At the HISS level, a (11-20)-oriented film of RbScS2 (approx. thickness 10 Å, Cs instead of the outermost Rb) shows an electron affinity of 1.69 eV.
According to HSE12s, the (3 1 1) surface plane of α-Ta (6.4 Å thick) has a computed band gap of 0.00 eV. Experimentally, bulk Ta (Im-3m) has a band gap of 0 eV (a metal, no gap).
According to GGA-PBEsol, the (110) surface of VCrIrSi [F-43m] (8.2 Å film) has a surface energy of 2.53 J/m².
According to BEEF-vdW, Ag3Zn3Al [P6_3/m] has a density of states within about 0.4 eV of the Fermi level of 0.250 states/eV per atom.
At the r²SCAN level, the neutral phosphorus vacancy (V(P)) in TaNi4P2 [P4_2/mnm] (supercell of 28 atoms) shows a density of states within about 0.4 eV of the Fermi level of 0.721 states/eV per atom.
According to r²SCAN, P substituting for N in chalcopyrite ZnSnN2 [I-42d] (1 in 16) has a lattice constant a of 4.810 Å, a lattice constant c of 9.639 Å, a mean distance from the doped site to its 4 nearest neighbours of 2.323 Å and a change in volume per atom of 3.420 %.
According to r²SCAN, La2AsSe [P4/mmm] has a lattice constant a of 4.352 Å, a lattice constant c of 6.136 Å, a density of 6.169 g/cm³, a mean distance to the nearest neighbour of 3.068 Å and a shortest distance between two atoms of 3.068 Å.
At the GGA-PBEsol level, the (11-20) surface of BaIrO3 [P63mc] (11.4 Å film) shows a surface energy of 0.67 J/m².
According to r²SCAN, TaPtCu4 [F-43m] has a lattice constant a of 6.740 Å.
According to DFT-LDA, zinc replacing aluminum (Zn(Al)) (site 1 of 2) in α′-AlH3 (1 out of 18) (remark: doubtful: the moment doesn't fit the electron count, so bands are partly filled on this k-mesh) has a net spin moment of the cell of 0.545 μB and a largest spin moment on one atom of 0.039 μB.
At the r2SCAN+D3(BJ) level, a neutral zirconium-on-hafnium antisite defect (Zr(Hf)) in Hf2ZrS4Se2 [P-3m1] (supercell of 36 atoms) shows a mean outward shift of the defect site's first shell of neighbours of 0.022 Å and a largest shift of a host atom of 0.023 Å.
According to r²SCAN, Al3In2GaP4As2 [Cm] has a volume of 22.9 Å³ per atom.
According to SCAN0, Mg4Te3SO16 [P-43m] has a median energy of the optical transitions of 13.26 eV.
According to HSE06+D3, a two-dimensional (2D) nanosheet of SnZrBr6 [C2/m] (number of layers: 2) (remark: doubtful) has a hole mass (harmonic mean over directions) of 0.285 m_e.
At the r²SCAN level, the (1 1 0) surface plane of MnPdAl2 [P4/mmm] (4.0 Å thick) (remark: doubtful: it includes the strain energy of another functional's geometry) shows a surface energy of 1.49 J/m².
At the HSE level, indium replacing silicon (In(Si)) in ZrSi2O6 [C2/c] (1 out of 8) (remark: doubtful: the cell isn't fully relaxed) shows a computed widest gap near the Fermi level of 4.804 eV, a computed gap between filled and empty levels of 1.632 eV, a net spin moment of the cell of 1 μB and a largest spin moment on one atom of 0.550 μB.
At the HSE level, copper replacing nickel (Cu(Ni)) in NiF2 [Cmmm] (1 out of 8) shows a computed gap between filled and empty levels of 3.901 eV, a net spin moment of the cell of 1 μB and a largest spin moment on one atom of 1.784 μB.
According to HISS, the (0 1 0) surface plane of Pb4SnSe2Te3 [Imm2] (6.3 Å thick) has a computed smallest direct gap of 1.561 eV.
According to GGA-PBEsol, barium replacing titanium (Ba(Ti)) in Ti3Sn [Pm-3m] (1 out of 24) has a density of states within about 0.4 eV of the Fermi level of 1.397 states/eV per atom.
At the rVV10 level, Ga substituting for Sn (next to 3 S and 3 Se) in Sn2GeS2Se4 [P3m1] (1 in 8) (remark: doubtful: it relaxed to a cell whose proportions differ from the given one's by over 8%) shows a computed gap between filled and empty levels of 0.000 eV.
According to AM05, the neutral arsenic vacancy (V(As)) (site 2 of 3) in ordered InP0.25As0.75 [Pmn2_1] (32-atom simulation cell, with respect to the elemental phases) (remark: doubtful: it includes the strain energy of another functional's geometry) has a formation energy of 2.22 eV.
At the HISS level, a (100) film of Y2GaSi2 (about 8 Å thick (on the ordered crystal's own axes)) shows a density of states within about 0.2 eV of the Fermi level of 0.363 states/eV per atom.
According to SCAN+rVV10, Hf substituting for Sn in stannite Cu2CdSnSe4 [I-42m] (1 in 4) (remark: doubtful: it includes the strain energy of another functional's geometry) has a substitution energy of -2.17 eV.
According to r2SCAN+rVV10, Ge11Si [C2] has a computed widest gap near the Fermi level of 0.474 eV and a computed gap between filled and empty levels of 0.474 eV.